First-principles data

[PBEsol] In5N2P2As [I-4m2], -1% biaxial strain in the (001) plane: strain energy per atom = 1.437 meV/atom, average in-plane stress (tensile positive) = -1.013 GPa
[PW91] GeSSe, atomically thin sheet, uniaxial ΔL/L_0 = +2.4% along the in-plane direction orthogonal to a shortest lattice vector: strain energy per atom = 3.557 meV/atom, uniaxial stress as force per unit width (positive for tension) = 1.367 N/m
[HSE06] NbTaTl2O6 [P4/mmm], +3% strain applied along the [110] axis (remark: doubtful: it includes the strain energy of another functional's geometry): strain energy per atom = 6.732 meV/atom
[PET-OMAD-S (machine-learned potential)] Ge2Sb2S5 [Cm], +1.6% strain applied along the [001] axis: strain energy per atom = 0.719 meV/atom, uniaxial stress (tension positive) = 0.642 GPa
[GFN1-xTB (tight binding)] Si2GeSn [P3m1], -1.5% strain applied along the [11-20] axis: strain energy per atom = 1.577 meV/atom, uniaxial stress (tension positive) = -1.254 GPa
[PBEsol] 24R-silicon carbide, biaxially strained by -0.75% in the (0001) plane: strain energy per atom = 2.239 meV/atom, average in-plane stress (tensile positive) = -4.605 GPa
[rev-vdW-DF2] TaNbTe4 [P-6m2], +2% biaxial strain in the (0001) plane, other dimensions held (remark: doubtful): strain energy per atom = 7.999 meV/atom
[SevenNet-0+D3(BJ) (machine-learned potential)] CdZnO2 [P3m1], +1.5% biaxial strain in the (0001) plane: strain energy per atom = 2.658 meV/atom, average in-plane stress (tensile positive) = 1.977 GPa
[r2SCAN] SnPbCd2Zn4Te8 [Pm], -1.2% biaxial strain in the (010) plane: strain energy per atom = 1.707 meV/atom, average in-plane stress (tensile positive) = -0.643 GPa
[PET-OMAD-S (machine-learned potential)] CdZn3S2SeTe [Cm], +1.5% biaxial strain parallel to (001), zero out-of-plane strain: strain energy per atom = 4.326 meV/atom, average in-plane stress (tensile positive) = 1.922 GPa
[PBEsol+D3(BJ)] Mg2SrCO [P3m1], biaxially strained by -2.4% in the (10-10) plane: strain energy per atom = 9.258 meV/atom, average in-plane stress (tensile positive) = -4.198 GPa
[PBE] Lu (lutetium) [P6_3/mmc], -1.5% strain applied along the [0001] axis (remark: doubtful): strain energy per atom = 2.285 meV/atom